{"compound": "Hf–O bond cleavage by HCl in the hafnium silicate cluster model Hf(OH)₃-OSi(OH)₃ in aqueous solution", "system": "3 further explicit waters, etchant at 1 mol/L, its parts already together, a path on which the metal first binds the new group", "method": "ωB97M-V/SMD//B3LYP-D4", "remark": "this method missed its lab check; no saddle was found, so a constrained structure stands in for it; includes the metal's uptake of water; the metal may hold too few waters; forms with a further bridge, which can be much lower, were left out", "ΔE(TS3, Hf–O cleavage) relative to isolated reactants [kJ/mol]": -91.5}
{"compound": "H₃O⁺-assisted cleavage of the Si–N bond of Si(NHSiH₃)₂(OH)-NHSiH₃ (a Si3N4 model cluster) by H₃PO₄ in water", "system": "3 further explicit waters, etchant at 1 mol/L, its parts already together, associative path", "method": "ωB97M-V/SMD//B3LYP-D4", "remark": "this method missed its lab check", "ΔE(TS3, Si–N cleavage) relative to isolated reactants [kJ/mol]": -62.7, "electronic energy change from the isolated reactants to the product complex [kJ/mol]": -110.1}
{"compound": "the aqueous cleavage of the Si-Si bond of Si(OH)3-SiH3 (a cluster model of silicon) by water (helped by ethylenediamine)", "system": "3 further explicit waters, etchant at 1 mol/L, associative path", "method": "ωB97M-V/SMD//B3LYP-D4", "remark": "this method missed its lab check; a structure keeps a stray imaginary mode", "relative electronic energy of TS3 (H transfer, separated reactants set to zero) [kJ/mol]": -56.1}
{"compound": "H₃PO₄-mediated Ti–O bond scission in the TiO₂ model cluster Ti(OH)₂F-OTi(OH)₃ in water", "system": "3 further explicit waters, etchant at 1 mol/L, a path on which the metal first binds the new group", "method": "ωB97M-V/SMD//B3LYP-D4", "remark": "this method missed its lab check; no saddle was found, so a constrained structure stands in for it; includes the metal's uptake of water; the metal may hold too few waters; forms with a further bridge, which can be much lower, were left out", "ΔE(TS3, Ti–O cleavage) relative to isolated reactants [kJ/mol]": -53.0}
{"compound": "Si–N bond cleavage by aqueous H₂PO₄⁻ in the silicon nitride cluster model Si(NH₂)₂(OH)-NHSiH₃", "system": "3 further explicit waters, etchant at 1 mol/L, associative path", "method": "ωB97M-V/SMD//B3LYP-D4", "remark": "this method missed its lab check; the vibrations don't confirm a saddle", "ΔE(TS3, Si–N cleavage) relative to isolated reactants [kJ/mol]": -67.5}
{"compound": "SiON wet-etch step in which HF cleaves the Si-O bond of the model cluster Si(NHSiH₃)(OSiH₃)(OH)-OSiH₃ in water", "system": "3 further explicit waters, etchant at 1 mol/L, associative path", "method": "ωB97M-V/SMD//B3LYP-D4", "remark": "this method missed its lab check", "ΔE(TS3, Si–O cleavage) relative to isolated reactants [kJ/mol]": -30.1, "electronic energy change from the isolated reactants to the product complex [kJ/mol]": -42.8}
{"compound": "hydrolytic B-O cleavage of BF₂-OSi(OH)₃ (a cluster representing borosilicate glass) by aqueous acid (H₃O⁺)", "system": "3 further explicit waters, etchant at 1 mol/L, associative path", "method": "ωB97M-V/SMD//B3LYP-D4", "remark": "this method missed its lab check; no saddle was found, so a constrained structure stands in for it; probably too high, as the hydronium must stay beside the bond", "TS3 electronic energy referenced to the free reactants (B-O bond-breaking and H-transfer step) [kJ/mol]": -19.1}
{"compound": "aqueous cleavage of the Ge-O bond of GeH(GeH3)2-OH (a cluster model of germanium) by HF2⁻", "system": "3 further explicit waters, etchant at 1 mol/L, associative path", "method": "ωB97M-V/SMD//B3LYP-D4", "remark": "this method missed its lab check; no saddle was found, so a constrained structure stands in for it", "ΔE(TS3, Ge–O cleavage) relative to isolated reactants [kJ/mol]": -32.0}